1. N7 Nb4 Ta3 (Amm2, no. 38): HSE12s electronic density of states near the Fermi level (within about 0.4 eV) 0.034 states/eV per atom
2. Ag1 S4 Sc1 Sn1 (Imma, no. 74), neutral Ag-on-Sn antisite (Ag_Sn), vs. pure elements, 28 atoms/cell: r2SCAN E_form 2.68 eV
3. α-quartz GeO₂(101̄1) surface (P3₁21, no. 152), slab thickness = 6.9 Å: r2SCAN+D3(BJ) ionisation energy 7.97 eV
4. Ag6 Cu1(112̄0) surface (R3̄m, no. 166), slab thickness = 4.3 Å: HSE06 (remark: doubtful: it includes the strain energy of another functional's geometry) surface energy 0.95 J/m^2
5. Ge11 Sn1 (C222, no. 21), Pb-for-Sn substitution (Pb_Sn), 1 out of 4: r2SCAN lattice constant a 5.761 Å, b 17.28 Å, unit-cell edge length c 5.762 Å, ⟨d⟩ from the doped site to its 4 NNs 2.653 Å, volume change per atom 0.412 %
6. In3 Te4 (C2/m, no. 12): optB88-vdW electronic density of states near the Fermi level (within about 0.4 eV) 0.231 states/eV per atom
7. Au2Ag7 (P-62m), (10-10) surface, 13.7 Å film: r2SCAN electronic density of states near the Fermi level (within about 0.2 eV) 0.259 states/eV per atom
8. Al1 Nb2 O8 Sc1 (Cm, no. 8): HSE06 calculated maximum gap around the Fermi energy 4.954 eV, calculated energy separation between the highest filled and lowest empty states 4.954 eV
9. SrAc2S2H4 (I4/mmm), (100) surface, 8.3 Å film: HSEsol E_vac − E_CBM 2.19 eV
10. Nb9 Ta2 (C2/m, no. 12): HSE06 electronic density of states near the Fermi level (within about 0.4 eV) 1.196 states/eV per atom
11. Cd3 Se5 Te1 Zn3 (Cm, no. 8): AM05 (remark: doubtful: it includes the strain energy of another functional's geometry) E_f -0.52 eV atom⁻¹
12. Cl2 Nb1 Se2 (P1̄, no. 2), 2D sheet, 2-layer: r2SCAN+D3(BJ) cleaving energy 0.28 J/m^2
13. Ta4 V3 (P6/mmm, no. 191), neutral Ta vacancy (Vac_Ta) (15-fold site), supercell of 28 atoms: r2SCAN electronic density of states near the Fermi level (within about 0.4 eV) 1.046 states/eV per atom
14. NbRuCo (P63/mmc), (10-10) surface, 14.5 Å film: r2SCAN (remark: doubtful) work function Φ 3.90 eV
15. Al1 Cu1 Ni2 Te4 (I4̄, no. 82): LDA calculated band-gap energy 0.00 eV
16. N1 Zr2(001) surface (I4₁/amd, no. 141), slab thickness = 4.8 Å: PBEsol work function Φ 2.95 eV
17. Cu2 Ni1 Pt1 (I4/mmm, no. 139), Pd-for-Ni substitution (Pd_Ni), 1 out of 8: PBEsol electronic density of states near the Fermi level (within about 0.4 eV) 1.339 states/eV per atom, electron spin polarization in an energy window around EF -4.42 %, maximum site-projected spin moment 0.090 Bohr magnetons
18. Ga4 Ge1 La1 Rh1 Si1 (P4mm, no. 99): r2SCAN E_f -0.54 eV atom⁻¹
19. Co1 Ni3 Pt4 Si8 (Pm, no. 6), neutral Co-on-Pt antisite (Co_Pt) (site 4 of 4), supercell of 32 atoms: LDA electronic density of states near the Fermi level (within about 0.4 eV) 0.278 states/eV per atom
20. I2 La1 (Cm, no. 8), neutral La vacancy (V_La), supercell of 36 atoms: r2SCAN+D3(BJ) electronic density of states near the Fermi level (within about 0.4 eV) 0.665 states/eV per atom
21. Ge1 Si1 Sn1 (I4̄m2, no. 119), C-for-Ge substitution (C_Ge), 10% C substitution: B1WC calculated maximum gap around the Fermi energy 0.718 eV, calculated energy separation between the highest filled and lowest empty states 0.718 eV
22. Cl2 H1 Rb3(101̄0) surface (P3̄m1, no. 164), slab thickness = 11.7 Å: HSE12 E_vac − E_CBM 0.81 eV
23. Cu5 Ni1 Pt4 (C2/m, no. 12): EAM (force field) (remark: without LO-TO splitting) highest optical phonon frequency at Γ 254 cm-1
24. Rh3CuZn2 (Cmmm), (010) surface, 6.3 Å film: PBEsol electronic density of states near the Fermi level (within about 0.2 eV) 1.264 states/eV per atom